{"compound": "gas-phase reaction GeH3(NH2) → GeH3 + NH2", "method": "a collision-limit estimate on PBE0-D3(BJ)", "remark": "not checked against measurements", "upper-bound log10 k(p→∞) at 200 °C, with k in s⁻¹": -19.6, "upper-bound log10 k(p→∞) at 300 °C, with k in s⁻¹": -13.1, "upper-bound log10 k(p→∞) at 400 °C, with k in s⁻¹": -8.6}
{"compound": "3C-SiC (F-43m) with Al on 3.7% of the Si sites (1.8×10²¹ cm⁻³)", "system": "periodic array of neutral dopants, at the undoped r2SCAN lattice, no spin-orbit coupling", "method": "LAK on r2SCAN geometries", "remark": "not checked against measurements", "change in VBM energy due to doping, with the host atom cores as reference [eV]": 0.135, "fraction of spectral weight preserved at the valence band edge [%]": 87, "proportion of the VBM wavefunction residing on Al [%]": 3.4, "E_C(doped) − E_C(undoped) with the host cores aligned [eV]": 0.081, "remaining spectral weight at the bottom of the conduction band [%]": 99, "Al character of the CBM [%]": 1.8}
{"compound": "zinc oxide", "space_group": "P63mc", "system": "I replacing O at the I_2 fault, (0001) plane,, charge +1", "method": "r2SCAN meta-GGA", "remark": "not checked against measurements", "dopant segregation energy at the site closest to the fault plane, taken from the side of the polar fault with the lower dopant energy, negative values meaning segregation is favored [eV]": -0.061}
{"compound": "amorphous SiO2 with 4.1 OH per nm²", "system": "bis(cyclopentadienyl)ruthenium adsorbed on a full inhibitor layer of acetic acid (bound by AcOH + OH* → C2H3O2* + H2O; 3.4 per nm²), less one molecule per cell,, 1.45 nm² cell, gas at 10 Pa", "method": "transition-state theory on ωB97M-V//r2SCAN+rVV10", "remark": "not checked against measurements; one patch of a glass that a learned potential made; the slab has a lower form; with estimated vibrations", "log10 of the equilibrium fractional coverage of the molecular (non-dissociated) precursor state at 250 °C, ignoring its reactions": -6.5}
{"compound": "the gas-phase dissociative ionization e⁻ + CFCl3 → CFCl2 + Cl⁺ + 2 e⁻", "method": "CCSD(T)//ωB97X-D3(BJ)", "thermochemical threshold E_th(0 K) [eV]": 16.09}
{"compound": "amorphous In-Zn-O with In:Zn = 2:1", "system": "In atom (neighbours O at 2.09, 2.13, 2.20, 2.30 and 2.48 Å; H at 1.84 Å; nearest metal In at 3.18 Å; 1.84 Å from the defect) at an O vacancy holding one H (charge +1; as H on metal; the missing O was bonded to 4 In; nearest metals In at 2.1 Å, In at 2.2 Å, In at 2.6 Å, In at 3.0 Å and In at 3.5 Å)", "method": "r2SCAN meta-GGA", "remark": "such values missed their lab check, which had only other elements; a learned potential made the glass", "¹¹⁵In C_Q [MHz]": 352, "electric-field-gradient (EFG) asymmetry η": 0.23}
{"compound": "clean (100) surface of TiN", "system": "reaction butanal → C4H8O* (in which its C bonds to the surface's N), 1.16 nm² cell", "method": "optB88-vdW//r2SCAN+rVV10", "remark": "not checked against measurements", "adsorbed-product state energy with respect to the isolated reactants [eV]": -1.02}
{"compound": "CH3N(C)CHCHN(CH2)CH2* → CH2N(CH2)CHCH* + CH3NC* on Ni-terminated δ-Ni2Si(100) (b < a < c)", "method": "rev-vdW-DF2", "remark": "this method missed its lab check", "E_a from the adsorbed reactant [eV]": 1.28}
{"compound": "the gas-phase dissociative ionization e⁻ + SeH(OiPr) → SeH + OiPr⁺ (rearranged) + 2 e⁻", "method": "B2GP-PLYP-D3(BJ)//ωB97X-D3(BJ)", "remark": "not checked against measurements", "thermochemical threshold E_th(0 K) [eV]": 7.80}
{"compound": "rutile SnO2", "space_group": "P42/mnm", "system": "Si on Sn's site, neutral, 1e20 defects/cm³, averaged over directions", "method": "HSE06 (partly with r2SCAN force constants) + T-matrix and Boltzmann transport", "remark": "the same calculation in r2SCAN missed its lab check", "lattice thermal conductivity κ_L at 200 K [W/m-K]": 60.2, "lattice thermal conductivity κ_L at 400 K [W/m-K]": 28.9, "lattice thermal conductivity κ_L at 600 K [W/m-K]": 19.1}
{"compound": "clean NiSi(010) (Pnma setting, b the shortest axis)", "system": "Cl atom (in AlCl2; bonded to Al) of reacted AlMeCl2 (split into AlCl2 (on Ni and Si) and CH3 (on Si)), coverage 0.89 per nm²", "method": "r2SCAN+rVV10", "remark": "the thin slab distorts; the surface is metastable, as it has a lower form; other products may be lower", "d(Cl–Al) [Å]": 2.11, "height relative to the topmost heavy atom of the surface before adsorption [Å]": 3.5}
{"compound": "gaseous Ni(OH)(acac)", "system": "name: (acetylacetonato)(hydroxo)nickel", "method": "r2SCAN-D4//ωB97X-D3(BJ)", "remark": "not checked against measurements; the double hybrid and the other functionals disagree", "VEA [eV]": 0.99}
{"compound": "β-Si3N4(0001) surface terminated with 6.0 OH nm⁻² and 6.0 NH nm⁻²", "system": "reaction O-H* + Mo(cht)(CO)3 → O-Mo(CO)3(cht·H)* (Mo(cht)(CO)3 = tricarbonyl(cycloheptatriene)molybdenum), 1.50 nm² cell, gas at 10 Pa", "method": "transition-state theory on optB88-vdW//r2SCAN+rVV10", "remark": "r2SCAN+rVV10 missed its lab check on sticking probabilities; the product can fall back, so it assumes a further step that takes 1 s; the slab has a lower form; with estimated vibrations", "log10 of the net rate per site in s⁻¹ at 150 °C, for this reaction in the absence of competing ones": -7.6, "log10 of the net rate per site in s⁻¹ at 250 °C, for this reaction in the absence of competing ones": -9.1, "log10 of the net rate per site in s⁻¹ at 350 °C, for this reaction in the absence of competing ones": -10.2, "log10 of the net rate per site in s⁻¹ at 450 °C, for this reaction in the absence of competing ones": -10.9}
{"compound": "amorphous In-Ga oxide (In:Ga = 1:5)", "system": "O atom (bonded to 3 Ga; 3.26 Å from the defect) at an O vacancy holding one H (charge -1; as H on metal; the missing O was bonded to 1 In and 3 Ga; nearest metals Ga at 1.5 Å, Ga at 2.1 Å, Ga at 2.1 Å, In at 2.3 Å and In at 3.5 Å)", "method": "r2SCAN meta-GGA", "remark": "such values missed their lab check; a learned potential made the glass; metals trap two of the electrons, and in HSE06 such forms are almost never as stable as charge +1", "¹⁷O quadrupolar coupling constant C_Q [MHz]": 5.21, "electric-field-gradient (EFG) asymmetry η": 0.62}
{"compound": "A-lanthana", "system": "C-for-O substitution, charge -2, on the O site with 6 La at 2.73 Å, atom: C with 6 La at 2.67 to 2.69 Å and 6 O at 3.24 to 3.25 Å, part of the defect", "method": "r2SCAN ΔSCF", "remark": "such values missed their lab check", "ΔE_B(C 1s) relative to C_La (q = +1) [eV]": -10.17, "initial-state C 1s binding-energy shift with respect to the C_La defect with charge +1 [eV]": -7.92, "final-state contribution to the C 1s core-level shift relative to C on the La site in charge state +1 [eV]": -2.25}
{"compound": "reaction Ru(cyclo[CCHCHCHCHCH])(tmm)* → Ru(tmm)* + cyclo[CCHCHCHCHCH]* on Ru(0001)", "system": "tmm: trimethylenemethane", "method": "optB88-vdW//rev-vdW-DF2", "remark": "the same calculation in rev-vdW-DF2 missed its lab check", "E_a from the adsorbed reactant [eV]": 0.77}